{"compound": "aqueous half-reaction [Fe(C5H7O2)(H2O)4]²⁺ + e⁻ ⇌ [Fe(C5H7O2)(H2O)4]⁺", "system": "ligand, in any protonation state: acetylacetonate", "method": "ωB97M-V/SMD//B3LYP-D4 with no outer waters and a literature proton hydration energy", "remark": "this method missed its lab check; the method's mean absolute error on like measurements is 0.49 V", "E° vs SHE [V]": 1.26}
{"compound": "the aqueous half-reaction [SnCl4(H2O)2] + 2 e⁻ ⇌ [SnCl4]²⁻ + 2 H2O", "method": "r2SCAN-D4/SMD//B3LYP-D4 with no outer waters and a literature proton hydration energy", "remark": "the same calculation in ωB97M-V/SMD missed its lab check; the method's mean absolute error on like measurements is 0.26 V", "E° vs SHE [V]": 0.10}
{"compound": "aqueous half-reaction [WO(OH)3(H2O)2] + H⁺ + e⁻ ⇌ [W(OH)4(H2O)2]", "method": "r2SCAN-D4/SMD//B3LYP-D4 with no outer waters", "remark": "the same calculation in ωB97M-V/SMD missed its lab check; the method's mean absolute error on like measurements is 0.26 V", "E° vs SHE [V]": -1.12}
{"compound": "aqueous half-reaction [NiF3(H2O)3] + e⁻ ⇌ [NiF3(H2O)3]⁻", "method": "ωB97M-V/C-PCM//B3LYP-D4 with no outer waters and a literature proton hydration energy", "remark": "the same calculation in ωB97M-V/SMD missed its lab check", "E° vs SHE [V]": 2.08}
{"compound": "the aqueous half-reaction [Ru(H2PO4)(H2O)5]²⁺ + e⁻ ⇌ [Ru(H2PO4)(H2O)5]⁺", "system": "ligand, in any protonation state: phosphate", "method": "ωB97M-V/SMD//B3LYP-D4 with 12 explicit outer waters", "remark": "the method's mean absolute error on like measurements is 0.19 V", "E° vs SHE [V]": 0.06}
{"compound": "aqueous half-reaction [MoOF(OH)2(H2O)2] + e⁻ ⇌ [MoF(OH)4(H2O)]⁻", "method": "r2SCAN-D4/SMD//B3LYP-D4 with 12 explicit outer waters", "remark": "the method's mean absolute error on like measurements is 0.30 V", "E° vs SHE [V]": -0.92}
{"compound": "the aqueous half-reaction [MoO3F2(H2O)]²⁻ + H⁺ + e⁻ ⇌ [MoOF2(OH)3]²⁻", "method": "ωB97M-V/SMD//B3LYP-D4 with 12 explicit outer waters", "remark": "the method's mean absolute error on like measurements is 0.19 V", "E° vs SHE [V]": 0.19}
{"compound": "aqueous half-reaction [Ru(CH3N5)(OH)(H2O)4]²⁺ + e⁻ ⇌ [Ru(CH2N5)(H2O)5]⁺", "system": "ligand, in any protonation state: 5-aminotetrazolate", "method": "PBE0-D3(BJ)/SMD//B3LYP-D4 with 12 explicit outer waters", "remark": "the method's mean absolute error on like measurements is 0.19 V", "E° vs SHE [V]": 0.13}
{"compound": "aqueous half-reaction [CeF5(H2O)2]⁻ + e⁻ ⇌ [CeF5]²⁻ + 2 H2O", "method": "ωB97M-V/SMD//B3LYP-D4 with no outer waters and a literature proton hydration energy", "remark": "this method missed its lab check; the method's mean absolute error on like measurements is 0.49 V", "E° vs SHE [V]": 0.25}
{"compound": "aqueous half-reaction [Ce(HO2)2(H2O)5]²⁺ + e⁻ ⇌ [Ce(HO2)2(H2O)5]⁺", "system": "ligand, in any protonation state: peroxide", "method": "r2SCAN-D4/SMD//B3LYP-D4 with 12 explicit outer waters", "remark": "the method's mean absolute error on like measurements is 0.30 V; Ce's f orbital was held fixed, which can move it by several kJ/mol", "E° vs SHE [V]": 0.13}
{"compound": "aqueous half-reaction [Fe(C2H3N3)(H2O)5]³⁺ + e⁻ ⇌ [Fe(C2H3N3)(H2O)5]²⁺", "system": "ligand, in any protonation state: 1,2,4-triazole", "method": "ωB97M-V/SMD//B3LYP-D4 with 12 explicit outer waters", "remark": "the method's mean absolute error on like measurements is 0.19 V", "E° vs SHE [V]": 1.26}
{"compound": "aqueous half-reaction [Ce(OH)3(H2O)4]⁺ + e⁻ ⇌ [Ce(OH)3(H2O)3] + H2O", "method": "LC-ωPBE-D3(BJ)/SMD//B3LYP-D4 with no outer waters and a literature proton hydration energy", "remark": "the same calculation in ωB97M-V/SMD missed its lab check; the method's mean absolute error on like measurements is 0.44 V", "E° vs SHE [V]": 0.86}
{"compound": "aqueous half-reaction [MoCl4(H2O)2] + e⁻ ⇌ [MoCl4(H2O)2]⁻", "method": "LC-ωPBE-D3(BJ)/SMD//B3LYP-D4 with no outer waters and a literature proton hydration energy", "remark": "the same calculation in ωB97M-V/SMD missed its lab check; the method's mean absolute error on like measurements is 0.44 V", "E° vs SHE [V]": 0.94}
{"compound": "aqueous half-reaction [Cu(C2H4NO2)(H2O)4]⁺ + e⁻ ⇌ [Cu(C2H4NO2)(H2O)] + 3 H2O", "system": "ligand, in any protonation state: glycinate", "method": "ωB97M-V/SMD//B3LYP-D4 with no outer waters and a literature proton hydration energy", "remark": "this method missed its lab check; the method's mean absolute error on like measurements is 0.49 V", "E° vs SHE [V]": 0.34}
{"compound": "the aqueous half-reaction [Cu(C5H7O2)(H2O)4]⁺ + e⁻ ⇌ [Cu(C5H7O2)(H2O)] + 3 H2O", "system": "ligand, in any protonation state: acetylacetonate", "method": "ωB97M-V/SMD//B3LYP-D4 with no outer waters and a literature proton hydration energy", "remark": "this method missed its lab check; the method's mean absolute error on like measurements is 0.49 V", "E° vs SHE [V]": 0.21}
{"compound": "the aqueous half-reaction [Cr(OH)3(H2O)3] + H⁺ + e⁻ ⇌ [Cr(OH)2(H2O)2] + 2 H2O", "method": "r2SCAN-D4/SMD//B3LYP-D4 with 12 explicit outer waters", "remark": "the method's mean absolute error on like measurements is 0.30 V", "E° vs SHE [V]": -0.95}